rSCAN predicts that In3Al2P3As2 (Cm) (remark: doubtful: it includes the strain energy of another functional's geometry) has an energy of formation of -0.51 eV/atom. WC predicts that ZnCaSe₂ (I4̄2d, no. 122) has an energy of formation of -1.21 eV/atom. r2SCAN meta-GGA gives Ba2Ru2O7 (Fd-3m) (remark: doubtful) an energy of formation of -1.72 eV/atom. MACE-MPA-0 (machine-learned potential) predicts that Bi₂Ba₆K₃SbO₃ (C2/m, no. 12) has an energy of formation of -1.47 eV/atom. optB88-vdW predicts that Cs2AlH5 (P4/mmm) (remark: doubtful: it includes the strain energy of another functional's geometry) has an energy of formation of -0.35 eV/atom. SevenNet-l3i5 (machine-learned potential) predicts that Pt₂VMoS₈ (P2, no. 3) (remark: doubtful: it includes the strain energy of another functional's geometry) has an energy of formation of -0.50 eV/atom. r2SCAN+rVV10 predicts that zinc titanium nitride (P3m1, no. 156) (remark: doubtful: it includes the strain energy of another functional's geometry) has an energy of formation of -1.12 eV/atom. MS-B86bl predicts that CuMgBa₆ (I4/mmm, no. 139) (remark: doubtful: it includes the strain energy of another functional's geometry) has an energy of formation of 0.06 eV/atom. RPA@r2SCAN gives CuTlS2 (P-4m2) an energy of formation of -0.34 eV/atom. As measured, CuTlS2 (phase not stated) has a formation enthalpy of -98.6 kJ/mol (298 K, EMF). vdW-DF2 gives Ni₂ZrMg (P4₂/mmc, no. 131) (remark: doubtful: it includes the strain energy of another functional's geometry) an energy of formation of -0.35 eV/atom. MACE-MPA-0 (machine-learned potential) predicts that Bi₂Sr₂S₇ (Imma, no. 74) has an energy of formation of -0.75 eV/atom. RPA@r2SCAN predicts that MoZr₂Cd (P4/mmm, no. 123) has an energy of formation of -0.10 eV/atom.